| crystal | system | method | remark | interlayer separation Δz between cation planes 1 and 2 (plane 1 on the higher-vacuum-level side) [Å] | interlayer separation Δz between cation planes 2 and 3 (plane 1 on the higher-vacuum-level side) [Å] | interlayer separation Δz between cation planes 3 and 4 (plane 1 on the higher-vacuum-level side) [Å] | interlayer separation Δz between cation planes 4 and 5 (plane 1 on the higher-vacuum-level side) [Å] | interlayer separation Δz between cation planes 5 and 6 (plane 1 on the higher-vacuum-level side) [Å] | interlayer separation Δz between cation planes 6 and 7 (plane 1 on the higher-vacuum-level side) [Å] |
|---|---|---|---|---|---|---|---|---|---|
| free-standing (100) slab of tetragonal (P42/nmc) ZrO2 with 8 cation layers | indexed with a = 3.6 Å, b = 3.6 Å, c = 5.2 Å, (2×1) surface cell, unpassivated | r2SCAN+rVV10 | not checked against measurements; it may have no barrier to the lower form; only metastable | 1.612 | 1.947 | 1.761 | 1.847 | 1.745 | 1.969 |